Calculated properties

1. CaV4O8 [R-3m]: PBEsol a 5.639 Å, cell length c 16.96 Å, density 3.967 g/cm³, mean nearest-neighbor separation 1.979 Å
2. TiCrRuN3 [P3m1], at 6 GPa: PBEsol a 3.035 Å, cell length c 6.884 Å, density 7.346 g/cm³, mean nearest-neighbor separation 2.014 Å, average distance from the Ru site to its 6 nearest neighbors 2.127 Å
3. SnZrPb2O6 [Pmm2], under uniaxial strain of -0.75% in the [100] direction: r2SCAN a 4.106 Å, lattice parameter b 5.834 Å, cell length c 5.924 Å, density 8.429 g/cm³, mean nearest-neighbor separation 2.108 Å, min. Zr–1NN distance 2.035 Å
4. AlGaIn2P4 [P1], Cm-ordered, unlike-pair fraction 54%: PBEsol a 3.992 Å, lattice parameter b 6.924 Å, cell length c 7.697 Å, density 4.117 g/cm³, mean nearest-neighbor separation 2.408 Å